1. Sr2ZrTiO6 in C2/m: SOGGA11 enthalpy of formation -2.76 eV atom⁻¹
2. PtTi in P213: r²SCAN incompressibility 170 GPa
3. RbVBr3 in P63/mmc: rSCAN net magnetic moment μ 0.60 μB per atom
4. InAl5P2As4 in P3m1: r²SCAN absorption edge at α = 10 μm⁻¹ 2.981 eV, optical reflectivity at a wavelength of 589 nm 28.36 %, n(589 nm) 3.277, extinction coefficient κ (λ = 589 nm) 0.070, n(193 nm) 1.500, extinction coefficient κ (λ = 193 nm) 2.813
5. IrNi3Cu2 in P-3m1: r²SCAN volume per atom 11.6 A^3/atom
6. AuAl3In2Se8 in P-4: HSE12 calculated E_gap 1.71 eV
7. Al4Bi2SeS in I-4m2: r²SCAN enthalpy of formation -0.16 eV atom⁻¹
8. K3In2Br5 in I4/mmm: HSE calculated direct gap Eg,dir 2.436 eV
9. C3Si in Pmma, under biaxial strain of +1.5% in the (001) plane: GFN1-xTB (tight binding) strain energy per atom 5.975 meV/atom, mean in-plane stress (negative in compression) 7.579 GPa
10. Ta2WVTe8 in P3m1, +0.8% biaxial strain in the (0001) plane: r²SCAN+rVV10 volume per atom 27.2 A^3/atom
11. Sn3Ge6Si5 in R3m: OFR2 (remark: doubtful: it includes the strain energy of another functional's geometry) enthalpy of formation 0.09 eV atom⁻¹
12. MgCu2SiS2TeSe in Cc: r²SCAN enthalpy of formation -0.50 eV atom⁻¹
13. ordered Mg0.5Cd0.5Te in Amm2, +2% strain applied along the [010] axis: GGA-PBEsol absorption edge at α = 10 μm⁻¹ 2.438 eV, optical reflectivity at a wavelength of 589 nm 27.46 %, n(589 nm) 3.187, extinction coefficient κ (λ = 589 nm) 0.207, n(193 nm) 1.137, extinction coefficient κ (λ = 193 nm) 2.411
14. Ti2Ta2Ru2Co3Ni3 in P1: r²SCAN (remark: doubtful: the cells may differ in a second way, such as a distortion that only some of them made, so their differences needn't come from the stated change) energy difference ΔE with respect to the R3m ordered configuration -6.186 meV/atom
15. SrZrTeO6 in P312, at 9 GPa: DFT-LDA average electron effective mass 0.54 m_e
16. anti-K2NiF4-type Ca4Bi2O, +1.5% strain applied along the [100] axis: PET-MAD-S 1.6 (machine-learned potential) strain energy per atom 1.469 meV/atom, uniaxial stress (tension positive) 1.206 GPa